{"compound": "triclinic ordered BeZn1.5Cd0.5Se2Te", "space_group": "P1", "method": "r²SCAN", "mass per unit volume [g cm⁻³]": 5.290, "mean nearest-neighbour (NN) spacing [Å]": 2.373, "lattice parameter a [Å]": 6.988, "cell parameter along the b axis [Å]": 7.019, "lattice constant c [Å]": 7.022, "mean distance between the beryllium site and the 4 closest atoms [Å]": 2.341}
{"compound": "Z-phase TaCrN", "space_group": "P4/nmm", "method": "GGA-PBEsol", "K_0 [GPa]": 324}
{"compound": "tetragonal GaMnGe", "space_group": "P4/nmm", "method": "r2SCAN+rVV10", "net magnetic moment μ [μB/atom]": 0.97, "measured": "saturation moment per atom = 0.553 μB (Cu2Sb type)"}
{"compound": "antifluorite dimagnesium carbide", "method": "GGA-PBEsol", "calculated bandgap energy [eV]": 0.69}
{"compound": "orthorhombic CdB2O4 (cadmium metaborate)", "space_group": "Cccm", "system": "ε = +1.6% along [100], all other strain components zero", "method": "GGA-PBEsol", "calculated bandgap energy [eV]": 3.07}
{"compound": "tetragonal YLiS2", "space_group": "I41/amd", "system": "biaxial ε_∥ = -0.8%, (001) plane", "method": "r²SCAN", "out-of-plane strain ε_⊥ for the (001) orientation [%]": 0.668}
{"compound": "tetragonal PtNaPO4", "space_group": "I4/mcm", "method": "GGA-PBEsol", "heat of formation [eV per atom]": -1.60}
{"compound": "TlGeSbBr6", "space_group": "P312", "method": "revTPSS", "orientationally averaged effective hole mass (harmonic average) [mₑ]": 0.528}
{"compound": "trigonal MgRaPH", "space_group": "P3m1", "system": "in the RaMgAsH lattice", "method": "DD-r2SCANH", "calculated direct band gap [eV]": 3.381}
{"compound": "rhombohedral PbS2 (lead(IV) sulfide)", "space_group": "R-3m", "method": "r2SCAN+D3(BJ)", "remark": "doubtful: it relaxed to a cell whose proportions differ from the given one's by over 8%", "V/N [A^3/atom]": 24.2}
{"compound": "cubic CdScLaLi", "space_group": "F-43m", "method": "HSE03", "calculated bandgap energy [eV]": 0.00}
{"compound": "rhombohedral PbIn2CdO6", "space_group": "R3", "method": "r²SCAN", "orientationally averaged effective hole mass (harmonic average) [mₑ]": 2.391}
{"compound": "Cd2Hg2SeSTe2", "space_group": "Pm", "method": "Stillinger-Weber (force field)", "V/N [A^3/atom]": 29.9}
{"compound": "MgYCu2", "space_group": "Fm-3m", "method": "GGA-PBEsol", "elastic stiffness c44 [GPa]": 23.96, "ν (Hill average)": 0.359, "longitudinal sound velocity v_l (polycrystalline) [km/s]": 4.404, "v_t (polycrystal) [km/s]": 2.067, "Debye temperature from elastic constants [K]": 266.0}
{"compound": "tetragonal ordered Ti0.5Zr0.5NbSi", "space_group": "I4mm", "method": "HSE", "V/N [A^3/atom]": 17.2}
{"compound": "L12 Pt3Zr", "space_group": "Pm-3m", "system": "biaxial ε_∥ = -1.5%, (001) plane", "method": "DFT-LDA", "N(E) within ~0.2 eV of E_F [states/eV per atom]": 0.136, "E(ε) − E(0) [meV per atom]": 9.399, "average in-plane stress (tensile positive) [GPa]": -6.503}
{"compound": "tetragonal Al2BaTe4", "space_group": "I422", "method": "HSE", "calculated bandgap energy [eV]": 2.31}
{"compound": "rhombohedral Y2OSeF2", "space_group": "R-3m", "method": "SevenNet-l3i5 (machine-learned potential)", "lowest zone-center optical phonon frequency (negative if imaginary) [cm-1]": 61.07}
{"compound": "Sc3Hf2ZrRu6", "space_group": "Immm", "method": "PET-OMat-S (machine-learned potential)", "Hill shear modulus [GPa]": 77.59, "isotropic Young's modulus in the Voigt–Reuss–Hill (VRH) scheme [GPa]": 201.8, "highest zone-center phonon frequency of the computed cell [cm-1]": 276.4, "formation energy referenced to the Fm-3m phases of ScZrRu2 and ScHfRu2 [meV per atom]": 0.027, "ν (Hill average)": 0.300, "longitudinal sound velocity v_l (polycrystalline) [km/s]": 5.268}
{"compound": "Nb2CrFe", "space_group": "Fm-3m", "method": "GGA-PBEsol", "remark": "without LO-TO splitting", "ω_max(Γ) [cm-1]": 263}
{"compound": "tetragonal CoFe2", "space_group": "I4/mmm", "system": "at a pressure of 4 GPa", "method": "MEAM (force field)", "lowest zone-center optical phonon frequency (negative if imaginary) [cm-1]": 264.6}
{"compound": "trigonal ordered In0.25Al0.75Sb0.25As0.75", "space_group": "P3m1", "system": "biaxial ε_∥ = +1.5%, (10-10) plane", "method": "GGA-PBEsol", "lowest zone-center optical phonon frequency (negative if imaginary) [cm-1]": 37.80}
{"compound": "NbSe4", "space_group": "P4/mcc", "method": "r²SCAN", "V/N [A^3/atom]": 22.9}
{"compound": "Cd4SeTe3", "space_group": "Pm", "method": "bond-order (force field)", "V/N [A^3/atom]": 32.3}